First-principles data

With r2SCAN molecular dynamics, we obtain for the recoil ejection of Br from the surface of Si(100)-(2×1):Br with one Br per dimer Si atom (outermost Br atom with 1 Br-Si bond to the surface, 4.879 eV recoil along the outward surface normal, 1.18 nm² cell, 0 K, single trajectory) a maximum restoring force on the Br atom of 2.36 eV/Å, an outward z-displacement of Br at max. force of 0.62 Å, a θ_exit (from the surface normal, as the Br comes clear) of 19 °, an E_kin,∥(Br) on clearing the surface of 0.06 eV, a kinetic energy E_k of the slab as the bromine atom comes free of the surface of 0.68 eV and a maximum displacement magnitude among slab atoms when the Br recoil has just cleared the surface of 0.34 Å.